First-principles data

formula	case	method	remark	Zn 2p3/2 binding energy (referenced to the vacuum level of the adsorbate-free surface, calibrated to one measured line) [eV]
ZnO(0001) (wurtzite, hydroxylated, 5.6 bridging OH/nm²)	surface Zn atom (bonded to 4 O; 1.3 Å below the adsorbate-free surface's top heavy atom; one of 4 alike) beside reacted GaEt3 (split into C4H10Ga (on O) and C2H5 (on Zn)), coverage 0.92 per nm²	r²SCAN ΔSCF on r²SCAN+rVV10 geometries	its lab check passed, but had no case like this; the slab has an unscreened polarization field; the slab's own field lowers the top's lines by roughly 0.2 eV against the substrate's; its calibration, in a metal, may not carry over; other products may be lower	1024.51